First-principles data

Q: What does PBEsol on HSE06 geometries give for a Si dangling bond (backed by two Si and one O) (charge -1; at the Si/SiO2 interface at the channel's upper face; nearest its centre are Si at 0.0 Å, O at 1.7 Å and Si at 2.4 Å) in a stack of HfO2/N-incorporated SiO2 on (001) silicon (remark: atoms' shifts narrowly missed their lab check; one small model of the interface)?
A: The initial-state Si 2p binding-energy shift caused by the defect (one atom 0.0 Å from the defect's centre) is -1.00 eV, the initial-state O 1s binding-energy shift caused by the defect (one atom 1.7 Å from the defect's centre) is -0.70 eV, the initial-state Si 2p binding-energy shift caused by the defect (mean over 2 atoms 2.4 Å from the defect's centre) is -0.46 eV, the initial-state Si 2p binding-energy shift caused by the defect (one atom 3.2 Å from the defect's centre) is -0.39 eV, the initial-state O 1s binding-energy shift caused by the defect (one atom 3.6 Å from the defect's centre) is -0.06 eV and the initial-state Si 2p binding-energy shift caused by the defect (mean over 2 atoms 3.8 Å from the defect's centre) is -0.29 eV.

Task: estimate the harmonic transition-state theory on r²SCAN+rVV10//rev-vdW-DF2 result for the reaction Mo((CH3)3CN)2(N(CH3)2)2* → Mo((CH3)3CN)2(CH3NCH2)(N(CH3)2)* + H* on Mo(110) precovered with 2.3 (CH3)3CN per nm² (1.75 nm² cell) (remark: the same calculation in rev-vdW-DF2 missed its lab check on clean surfaces' barriers; may be too fast, as any rise to the separated fragments isn't counted).
Answer: log10 of the forward rate constant in s⁻¹ (200 °C) 9.2, log10 of the forward rate constant in s⁻¹ (300 °C) 9.7, log10 of the forward rate constant in s⁻¹ (400 °C) 10.1 and log10 of the reaction probability per collision from the gas (300 °C, if the layer doesn't block it) 0.0

Q: What does r2SCAN give for an O atom (bonded to 2 In and 2 Zn; 3.01 Å from the defect) at an O vacancy (charge +2; the missing O was bonded to 1 In, 1 Ga and 2 Zn; nearest metals Zn at 2.1 Å, Zn at 2.2 Å, In at 2.4 Å, Ga at 2.5 Å and In at 3.0 Å) in amorphous In-Ga-Zn-O (In:Ga:Zn = 2:1:3) (remark: not checked against measurements; a learned potential made the glass; without the cell's charged background, about 0.2 eV higher per unit of positive charge; with the core hole its sign may differ)?
A: The initial-state O 1s binding-energy shift (relative to its element's mean in the defect-free film) is 0.06 eV and the initial-state O 1s binding-energy shift (relative to the same atom without the defect) is 0.38 eV.

Task: estimate the r²SCAN on HSE06 geometries result for a hafnium–oxygen divacancy (V(Hf)–V(O)) in ordered Hf0.5Zr0.5O2 (Pc, no. 7) (polar orthorhombic phase, Hf and Zr in alternate (001) planes, charge -3, spin 1/2, on the O site with 2 Hf and 1 Zr at a mean 2.11 Å, about C1 symmetry, nucleus: O with 2 Hf at 2.05 to 2.25 Å and 2 Zr at 2.15 to 2.27 Å, 5.44 Å from the atom with the most spin) (remark: in a test radical the isotropic part was over 25% off the all-electron value).
Answer: isotropic ¹⁷O hyperfine coupling a -12.6 MHz and axial ¹⁷O hyperfine coupling b (A∥ = a + 2b) -1.58 MHz

Q: What does harmonic transition-state theory on rev-vdW-DF2 give for the reaction Ti(cyclo[CCHCHCHCH])* → Ti* + cyclo[CCHCHCHCH]* on Si-terminated TiSi(210) (axes b < c < a) (remark: this method missed its lab check on barriers)?
A: The log10 of the forward rate constant in s⁻¹ (200 °C) is -5.1, the log10 of the forward rate constant in s⁻¹ (300 °C) is -2.0, the log10 of the forward rate constant in s⁻¹ (400 °C) is 0.2 and the log10 of the backward rate constant in s⁻¹ (300 °C, per site at unit coverages) is 9.4.

Q: What does RPBE//r²SCAN+rVV10 give for the reaction Hf(NMe2)3* → Hf(NMe2)2* + NMe2* (further dissociation; following Hf(NMe2)4 → Hf(NMe2)3* + NMe2*; the grafted Hf is bonded to two O of the surface) on bare amorphous InGaZnO4 (1.16 nm² cell) (remark: not checked against measurements; one patch of a glass that a learned potential made; the initial surface has a lower form)?
A: The reaction energy (to the product, at the best site found) is -0.91 eV.

Q: What does B2GP-PLYP-D3(BJ)//ωB97X-D3(BJ) give for the gas-phase dissociative ionization e⁻ + SiH3Me → SiH3⁺ + CH3 + 2 e⁻ (remark: not checked against measurements)?
A: The thermochemical threshold energy at 0 K is 11.69 eV.

Task: estimate the r2SCAN result for Ca-doped polar orthorhombic HfO2 (Pca2₁) with Ca on 3.12% of cation sites and charge-compensating vacancies on 1.56% of O sites ((001) film at -2% biaxial strain, one quasi-random Hf31CaO63 cell, uniform polarization reversal with the polar and spacer layers swapping roles) (remark: not checked against measurements).
Answer: switching barrier 80.7 meV per formula unit, energy of the reversed state relative to the start, with the dopants left in place 23.5 meV per formula unit and spontaneous polarization (half the charge switched along c) 54.3 μC/cm²

Task: estimate the LDA result for Gd-doped tetragonal (P42/nmc) Hf0.25Zr0.75O2 with Gd on 12.5% of cation sites and compensating vacancies on 3.12% of O sites (stress-free, one quasi-random Zr21Hf7Gd4O62 cell) (remark: not checked against measurements; the atoms moved further after the cell was relaxed, which leaves some stress).
Answer: shortest edge of the pseudocubic cell 5.078 Å, middle edge of the pseudocubic cell 5.081 Å and longest edge of the pseudocubic cell 5.096 Å

Q: What does r²SCAN ΔSCF on HSE06 geometries give for an Al atom (bonded to 4 O at 1.74 to 1.81 Å; 1.4 Å into the amorphous Al2O3 from the interface) in a stack of a-Al2O3-coated a-InGa3Zn2O8 (remark: atoms' shifts narrowly missed their lab check; one small model of the interface; the frozen core made Al's shifts 12% off in test molecules)?
A: The core-level Al 2p binding-energy shift (relative to the mean line inside the amorphous Al2O3) is -0.14 eV.

Q: What does ωB97M-V//ωB97X-D3(BJ) give for the gas-phase ion-pair formation e⁻ + EtCpH → EtCp⁺ + H⁻ + e⁻ (parent molecule: 1-ethylcyclopentadiene) (remark: not checked against measurements; a ground state's spin is unsure)?
A: The thermochemical threshold energy at 0 K is 10.55 eV.

Q: What does rev-vdW-DF2 give for the band of the rock of CH3 bonded to N (the 3rd highest in wavenumber of 3 such; 4 modes per cell) at the reacting site after the step N-H* + SiMe2(NMe2)2 → N-SiMe(NMe2)2* + CH4 on (0001) face of beta-Si3N4 carrying 6.0 NH2 sites and 6.0 NH sites per nm² (1.5 nm² cell) (remark: such values missed their lab check in r2SCAN+rVV10; the product may have lower forms)?
A: The harmonic wavenumber (intensity-weighted mean) is 1062 cm-1.

Task: estimate the r2SCAN result for an N vacancy near the interface of Si3N4 on the polar faces of Al0.25Ga0.75N (1.4 Å into the amorphous Si3N4 from interface 2, the N face, (000-1), of Al0.25Ga0.75N against Si3N4, total charge +2, reaction: H in the N vacancy → the vacancy + H on a nearby anion) (remark: one path at one site in one model; not checked against measurements).
Answer: forward barrier 1.10 eV, reverse barrier 2.46 eV and reaction energy (final less initial state) -1.36 eV

Q: What does scalar-relativistic Hartree-Fock give for an isolated pair of neutral Rb and Lu atoms (lowest electronic state found, head-on collision, by centre-of-mass energy) (remark: not checked against measurements)?
A: The distance of closest approach (at 1 eV) is 2.774 Å, the distance of closest approach (at 3 eV) is 2.379 Å, the distance of closest approach (at 10 eV) is 1.934 Å, the distance of closest approach (at 30 eV) is 1.560 Å, the distance of closest approach (at 100 eV) is 1.206 Å and the distance of closest approach (at 300 eV) is 0.932 Å.

Q: What does ωB97X-D3(BJ) give for gaseous CrI3 (name: chromium triiodide)?
A: The Hirshfeld charge on the Cr atom is 0.34 e, the Hirshfeld charge on each I atom is -0.11 e, the Hirshfeld spin population on the Cr atom is 3.24 and the Hirshfeld spin population on each I atom is -0.08.

Task: estimate the HSE06 on r²SCAN+rVV10 geometries result for Si-doped tetragonal Hf0.5Zr0.5O2 (P42/nmc) with 18.8% of the cation sites substituted (stress-free, one quasi-random Hf13Zr13Si6O64 cell) (remark: not checked against measurements; the tetragonal cell is distorted, and is tetragonal only on average).
Answer: calculated band gap (counting any defect levels) 5.55 eV

Task: estimate the transition-state theory on optB88-vdW//r²SCAN+rVV10 (no better than guessing on published processes) result for the initial uptake of bis(cyclopentadienyl)dihydridomolybdenum after the inhibitor (dimethylamino)trimethylsilane (100 Pa; a layer with a one-molecule gap in each cell wherever it stays) on Mo(110) (bare) against a-Si3N4 terminated by NH2 at 4.3 per nm² and NH at 4.3 per nm² (precursor at 10 Pa) (remark: r2SCAN+rVV10 missed its lab check on sticking probabilities; first steps on ideal surfaces, not a film's selectivity; one patch of a glass that a learned potential made; the slab has a lower form; this approach missed its lab check on selectivity; uptake on Mo(110) may be too high).
Answer: log10 of the uptake rate on Mo(110) over that on Si3N4 (150 °C) 18.5, log10 of the uptake rate on Mo(110) over that on Si3N4 (250 °C) 16.1 and log10 of the uptake rate on Mo(110) over that on Si3N4 (350 °C) 14.3

Q: What does RPBE ΔSCF on r²SCAN+rVV10 geometries give for a surface Ti atom (bonded to 8 Si, and to N of the adsorbate; 0.1 Å below the adsorbate-free surface's top heavy atom) beside reacted NO (split into N (on Si and Ti) and O (on Si and Ti)) on bare (001) surface of C54-TiSi2 (coverage 0.64 per nm²) (remark: its lab check passed, but had no case like this; the thin slab distorts; the surface is metastable, as it has a lower form; other products may be lower)?
A: The core-level Ti 2p3/2 binding-energy shift (relative to the substrate's own line) is 0.41 eV.

Task: estimate the PBEsol result for Mo6 cluster adsorbed on clean RuO2(110) (unreacted with the surface) (remark: the same calculation in r2SCAN+rVV10 missed its lab check; a larger cell may hold a lower, longer shape; rests on an intact structure that is metastable against reacting with the surface; the slab's magnetism may be an artefact; the flat form may be barely stable, or a saddle; the heaped form may be barely stable, or a saddle; the flat form isn't level).
Answer: energy of the heaped or upright form less the flat-lying form 0.09 eV

Task: estimate the r2SCAN result for an O atom (bonded to 3 In and 1 Zn; 2.77 Å from the defect) at interstitial H (charge +1; as a hydroxyl; nearest metals Zn at 2.7 Å, In at 2.7 Å, In at 2.9 Å, Zn at 3.0 Å and In at 3.2 Å) in amorphous In-Zn oxide (In:Zn = 2:1) (remark: such values missed their lab check; a learned potential made the glass).
Answer: quadrupole coupling C_Q of ¹⁷O 3.78 MHz and field-gradient asymmetry η 0.72

Task: estimate the scalar-relativistic r²SCAN result for a neutral Si atom interacting with a neutral Te atom in vacuum (lowest electronic state found, spin-unrestricted).
Answer: expectation value of S² (0.25 Å apart) 0.00, expectation value of S² (0.3 Å apart) 0.00, expectation value of S² (0.35 Å apart) 0.00, expectation value of S² (0.4 Å apart) 0.42, expectation value of S² (0.45 Å apart) 6.01 and expectation value of S² (0.5 Å apart) 2.01

Task: estimate the PBEsol + Boltzmann transport with a constant relaxation time result for Zr2Au (I4/mmm, no. 139) (r2SCAN structure) (remark: the same calculation in r2SCAN missed its lab check on Hall coefficients for a constant mean free path; the lattice has imaginary phonons at 295 K in one or more functionals).
Answer: ordinary weak-field Hall coefficient at 295 K (negative if electron-like) (field along a) 6.17 ×10⁻¹⁰ m³/C, ordinary weak-field Hall coefficient at 295 K (negative if electron-like) (field along c) 1.29 ×10⁻¹⁰ m³/C and ordinary weak-field Hall coefficient at 295 K (negative if electron-like) (averaged over directions) 4.54 ×10⁻¹⁰ m³/C

Q: What does PBE0-D3(BJ) give for gaseous SbCl2(hmds) (hmds: bis(trimethylsilyl)amido)?
A: The Sb-Cl distance (centre to ligand) is 2.366 Å, the Sb-N distance (centre to ligand) is 2.002 Å, the intrinsic atomic orbital charge on the central Sb is 1.11 e and the Bader charge on the central Sb is 1.63 e.

Task: estimate the r²SCAN+rVV10 result for an O vacancy near the interface of amorphous HfO2 on amorphous SiO2 (1.2 Å into the amorphous HfO2 from interface 1, total charge 0, reaction: the O vacancy + H2 → 2 H on its cations) (remark: one path at one site in one model; the H2 is bound to the site; not checked against measurements).
Answer: energy of the initial state relative to the neutral site alone and H2 in the gas 0.39 eV, energy of the transition state relative to the neutral site alone and H2 in the gas 0.49 eV and energy of the final state relative to the neutral site alone and H2 in the gas -1.38 eV